Simulation summary

When MnP-type PtGe in Pnma is calculated with DFT (r2SCAN), the blueshift of the highest-frequency Raman-active mode under 1% linear compression is 9.50 cm^-1.

We ran DFT (r2SCAN) on the calcium beryllium germanide CaBeGe in P-6m2 and found that its blueshift of the highest-frequency Raman-active mode under 1% linear compression is 19.0 cm^-1.

When the magnesium tin arsenide MgSnAs2 in P-4m2 is calculated with r2SCAN+rVV10, the blueshift of the highest-frequency Raman-active mode under 1% linear compression is 13.5 cm^-1.

When the nickel germanide Ni5Ge3 in P63/mcm is calculated with DFT (r2SCAN), the blueshift of the highest-frequency Raman-active mode under 1% linear compression is 14.3 cm^-1.

We ran DFT (r2SCAN) on the thorium nickel silicide ThNi2Si2 in I4/mmm and found that its blueshift of the highest-frequency Raman-active mode under 1% linear compression is 27.0 cm^-1.

We ran DFT (r2SCAN) on Ni3Ge2 in Pmmn and found that its blueshift of the highest-frequency Raman-active mode under 1% linear compression is 20.3 cm^-1.

We ran DFT (r2SCAN) on NiGaGe in F-43m and found that its blueshift of the highest-frequency Raman-active mode under 1% linear compression is 15.4 cm^-1.

We ran DFT (r2SCAN) on CdIn2GeN4 in I-42m and found that its blueshift of the highest-frequency Raman-active mode under 1% linear compression is 28.6 cm^-1.

When the strontium beryllium germanide SrBeGe in P63/mmc is calculated with DFT-PBEsol, the blueshift of the highest-frequency Raman-active mode under 1% linear compression is 17.9 cm^-1.

We ran DFT (r2SCAN) on the beryllium aluminum rhodium selenide BeAlRhSe4 in Imma and found that its blueshift of the highest-frequency Raman-active mode under 1% linear compression is 25.1 cm^-1.

When the scandium rhenium germanide Sc3Re2Ge3 in P63/mcm is calculated with DFT (r2SCAN), the blueshift of the highest-frequency Raman-active mode under 1% linear compression is 15.1 cm^-1.

When the ruthenium rhodium beryllium silicide Ru2Rh2BeSi2 in Pnma is calculated with DFT (r2SCAN), the blueshift of the highest-frequency Raman-active mode under 1% linear compression is 27.1 cm^-1.